Formula, Space group, Case, Method, Remark, Result
GdPd2Al3, No. 191, (10-10) face, r2SCAN, -, energy of CH4's fragments side by side in r2SCAN -0.47 eV; adsorption energy of whole CH4 in r2SCAN -0.17 eV
ThNi2Sn2, No. 129, (112) face, r2SCAN, "on (112), nearest to Ni", energy of CH4's fragments side by side in r2SCAN -0.58 eV
CrB-type ThIr, -, (010) face, r2SCAN, "on (010), nearest to Ir", energy of CH4's fragments side by side in r2SCAN 0.16 eV
ScCuSn, No. 216, (100) face, r2SCAN, "on (100), nearest to Cu", energy of CH4's fragments side by side in r2SCAN -0.37 eV
SmNi2Sb2, No. 129, (100) face, r2SCAN, "on (100), nearest to Ni", energy of CH4's fragments side by side in r2SCAN 0.47 eV
ScCuGe, P-62m, (11-21) surface, r2SCAN, "on the CuGe side of (11−21), nearest to Cu and Sc", energy of CH4's fragments side by side in r2SCAN 0.28 eV
Lu2CuAgPb2, No. 156, (10-12) face, r2SCAN, "on the Cu side of (10−12), nearest to Cu", energy of CH4's fragments side by side in r2SCAN -0.81 eV
DyNi2Sb2, No. 129, (101) face, r2SCAN, "on (101), nearest to Ni", energy of CH4's fragments side by side in r2SCAN -0.62 eV
Zr2Rh2In, P4/mbm, (201) surface, r2SCAN, "on (201), nearest to Rh", energy of CH4's fragments side by side in r2SCAN -0.09 eV
NiRhGe, No. 189, (11-21) face, r2SCAN, "on the NiGe side of (11−21), nearest to Ni", energy of CH4's fragments side by side in r2SCAN -0.25 eV
ThCoP, No. 194, (10-12) face, r2SCAN, "on (10−12), nearest to Co", energy of CH4's fragments side by side in r2SCAN -0.46 eV
LaOsGe2, No. 11, (100) face, r2SCAN, "on (100), nearest to La and Os", energy of CH4's fragments side by side in r2SCAN 0.39 eV